{"formula": "low-density amorphous structure of InGaZnO4 at 5.24 grams per cubic centimetre", "case": "O atom (bonded to 3 In; 3.80 Å from the defect) at interstitial H (charge -1; as a hydroxyl; nearest metals Zn at 2.4 Å, Ga at 2.6 Å, In at 2.6 Å, In at 2.7 Å and Ga at 2.9 Å)", "xc": "HSE06 on r2SCAN geometries", "remark": "such values missed their lab check; a learned potential made the glass; metals trap two of the electrons, and in HSE06 such forms are almost never as stable as charge +1", "¹⁷O NMR quadrupolar coupling parameter C_Q [MHz]": -3.16}